| compound | case | functional | remark | result |
|---|---|---|---|---|
| amorphous InGaZnO_x (In/Ga/Zn molar ratio 1/4/1) | O atom (neighbours Ga at 1.78 Å (which has 3 O), Ga at 1.88 Å (5 O), Zn at 1.93 Å (5 O); 2.77 Å from the defect) at an O vacancy holding one H (charge -1; as H on metal; the missing O was bonded to 3 Ga; nearest metals Ga at 1.6 Å, Ga at 1.7 Å, Ga at 2.1 Å, Ga at 3.4 Å and Ga at 3.5 Å) | HSE06 on r²SCAN geometries | such values missed their lab check; a learned potential made the glass; metals trap two of the electrons, and in HSE06 such forms are almost never as stable as charge +1 | quadrupole coupling C_Q of ¹⁷O 4.97 MHz; field-gradient asymmetry η 0.70 |
| amorphous In-Zn-O with In:Zn = 2:1 | O atom (bonded to 2 In and 1 Zn at 2.07 to 2.10 Å), quenched, defect-free, sample ID 4 | HSE06 on r²SCAN geometries | such values missed their lab check; a learned potential made the glass; the sign means little, as η is near 1 | quadrupole coupling C_Q of ¹⁷O 1.48 MHz |
| amorphous In-Ga-O with In:Ga = 1:1 | O atom (bonded to 2 In and 1 Ga; 3.58 Å from the defect) at an O vacancy (charge +2; the missing O was bonded to 2 In and 1 Ga; nearest metals In at 2.1 Å, In at 2.7 Å, Ga at 3.0 Å, Ga at 3.0 Å and Ga at 3.2 Å) | r²SCAN | such values missed their lab check; a learned potential made the glass; includes a lasting rearrangement of the glass | quadrupole coupling C_Q of ¹⁷O 5.80 MHz; field-gradient asymmetry η 0.46 |
| amorphous InGaZnO_x (In/Ga/Zn molar ratio 1/2/1) | O atom (bonded to 3 Ga; 2.89 Å from the defect) at an O vacancy (charge 0; the missing O was bonded to 1 In and 2 Ga; nearest metals Ga at 1.4 Å, Ga at 1.5 Å, In at 3.3 Å, In at 3.4 Å and Ga at 3.5 Å) | r²SCAN | such values missed their lab check; a learned potential made the glass; includes a lasting rearrangement of the glass | quadrupole coupling C_Q of ¹⁷O 6.38 MHz; field-gradient asymmetry η 0.19 |
| amorphous Ga-Zn-O with Ga:Zn = 2:1 | O atom (bonded to 3 Ga; 3.64 Å from the defect) at interstitial H (charge +1; as a hydroxyl; nearest metals Zn at 2.3 Å, Ga at 2.4 Å, Zn at 2.5 Å, Ga at 2.7 Å and Ga at 3.2 Å) | r²SCAN | such values missed their lab check; a learned potential made the glass; includes a lasting rearrangement of the glass | quadrupole coupling C_Q of ¹⁷O 5.20 MHz; field-gradient asymmetry η 0.60 |
| amorphous Ga-Zn-O with Ga:Zn = 1:5 | O atom (bonded to 4 Zn; 1.92 Å from the defect) at interstitial H (charge +1; as a hydroxyl; nearest metals Zn at 2.3 Å, Zn at 2.3 Å, Zn at 2.5 Å, Zn at 2.6 Å and Zn at 2.6 Å) | r²SCAN | such values missed their lab check; a learned potential made the glass | quadrupole coupling C_Q of ¹⁷O -2.25 MHz; field-gradient asymmetry η 0.61 |
| amorphous InGaZnO_x (In/Ga/Zn molar ratio 2/1/2) | O atom (bonded to 2 In and 2 Ga at 1.98 to 2.33 Å), quenched, defect-free, sample ID 6 | HSE06 on r²SCAN geometries | such values missed their lab check; a learned potential made the glass | quadrupole coupling C_Q of ¹⁷O 1.89 MHz |
| amorphous Ga2O3 | O atom (bonded to 3 Ga; 2.92 Å from the defect) at an O vacancy with one H 2.1 Å away (charge -1; as H on metal; the missing O was bonded to 3 Ga; the metals nearest to the vacant site are Ga at 1.4 Å, Ga at 1.6 Å, Ga at 2.2 Å, Ga at 3.2 Å and Ga at 3.6 Å) | r²SCAN | such values missed their lab check; a learned potential made the glass; metals trap two of the electrons | quadrupole coupling C_Q of ¹⁷O 6.24 MHz; field-gradient asymmetry η 0.65 |
| amorphous Ga-Zn-O with Ga:Zn = 1:1 | O atom (bonded to 2 Ga and 1 Zn; 3.64 Å from the defect) at an O vacancy (charge 0; the missing O was bonded to 2 Ga and 1 Zn; nearest metals Ga at 1.5 Å, Ga at 1.6 Å, Zn at 2.3 Å, Zn at 3.3 Å and Ga at 3.6 Å) | LAK on r²SCAN geometries | such values missed their lab check; a learned potential made the glass | quadrupole coupling C_Q of ¹⁷O -4.60 MHz |
| amorphous InGaZnO_x (In/Ga/Zn molar ratio 5/1/6) | O atom (bonded to 3 In and 1 Zn; 3.25 Å from the defect) at an O vacancy with one H 2.7 Å away (charge -1; as H on metal; the missing O was bonded to 2 In and 2 Zn; the metals nearest to the vacant site are In at 1.7 Å, Zn at 1.9 Å, In at 2.0 Å, Zn at 2.7 Å and Ga at 3.6 Å) | LAK on r²SCAN geometries | such values missed their lab check; a learned potential made the glass; it may ionize in a larger cell; metals trap two of the electrons, and in HSE06 such forms are almost never as stable as charge +1 | quadrupole coupling C_Q of ¹⁷O -1.50 MHz |
| amorphous In-Ga-O with In:Ga = 1:5 | O atom (bonded to 3 Ga; 3.92 Å from the defect) at an O vacancy (charge +2; the missing O was bonded to 3 Ga; nearest metals Ga at 1.6 Å, Ga at 2.0 Å, Ga at 2.1 Å, In at 2.9 Å and Ga at 3.6 Å) | LAK on r²SCAN geometries | such values missed their lab check; a learned potential made the glass | quadrupole coupling C_Q of ¹⁷O 5.91 MHz |
| amorphous In-Ga-O with In:Ga = 3:1 | O atom (bonded to 4 In; 3.75 Å from the defect) at interstitial H (charge +1; as a hydroxyl; nearest metals In at 2.4 Å, In at 2.6 Å, Ga at 2.8 Å, In at 2.8 Å and In at 3.0 Å) | r²SCAN | such values missed their lab check; a learned potential made the glass; includes a lasting rearrangement of the glass | quadrupole coupling C_Q of ¹⁷O -1.37 MHz; field-gradient asymmetry η 0.56 |
| amorphous In-Zn-O with In:Zn = 1:5 | O atom (bonded to 2 In and 2 Zn at 2.02 to 2.19 Å), quenched, defect-free, sample ID 4 | HSE06 on r²SCAN geometries | such values missed their lab check; a learned potential made the glass | quadrupole coupling C_Q of ¹⁷O -3.23 MHz |
| amorphous InGaZnO4 (a-InGaZnO4) | O atom (bonded to 1 In and 2 Ga; 3.19 Å from the defect) at interstitial H (charge -1; as a hydroxyl; nearest metals Ga at 2.6 Å, Ga at 2.7 Å, In at 2.9 Å, Ga at 3.0 Å and Ga at 3.4 Å) | HSE06 on r²SCAN geometries | such values missed their lab check; a learned potential made the glass; metals trap two of the electrons, and in HSE06 such forms are almost never as stable as charge +1; includes a lasting rearrangement of the glass | quadrupole coupling C_Q of ¹⁷O 4.57 MHz |
| amorphous InGaZnO_x (In/Ga/Zn molar ratio 1/1/2) | O atom (bonded to 1 Ga and 2 Zn; 3.43 Å from the defect) at an O vacancy with one H 4.3 Å away (charge -1; as H on metal; the missing O was bonded to 2 In and 2 Zn; the metals nearest to the vacant site are In at 1.7 Å, Zn at 1.9 Å, Zn at 2.0 Å, Zn at 2.6 Å and Zn at 3.3 Å) | HSE06 on r²SCAN geometries | such values missed their lab check; a learned potential made the glass; it may ionize in a larger cell; metals trap two of the electrons, and in HSE06 such forms are almost never as stable as charge +1; includes a lasting rearrangement of the glass | quadrupole coupling C_Q of ¹⁷O 4.31 MHz |
| amorphous InGaZnO_x (In/Ga/Zn molar ratio 2/1/3) | O atom (bonded to 2 In and 2 Zn; 3.20 Å from the defect) at an O vacancy (charge 0; the missing O was bonded to 1 In and 3 Zn; nearest metals In at 1.4 Å, Zn at 1.9 Å, Zn at 2.0 Å, Zn at 2.2 Å and Zn at 3.2 Å) | LAK on r²SCAN geometries | such values missed their lab check; a learned potential made the glass | quadrupole coupling C_Q of ¹⁷O 2.10 MHz |